Calculated properties

Calculations on a Ga atom (bonded to 5 O; 2.85 Å from the defect) at an O vacancy holding two H (charge +2; as one H on metal and a hydroxyl; the missing O was bonded to 2 Ga and 2 Zn; nearest metals Ga at 1.8 Å, Ga at 1.9 Å, Zn at 2.6 Å, Zn at 3.4 Å and Zn at 3.6 Å) in InGaZnO4 in a low-density amorphous state at 5.24 g/cm³ with r2SCAN meta-GGA (remark: such values missed their lab check; a learned potential made the glass; includes a lasting rearrangement of the glass; the sign means little, as η is near 1) yield a C_Q (e²qQ/h) of ⁷¹Ga of 21.2 MHz and an asymmetry ηQ of the quadrupole coupling tensor of 0.99.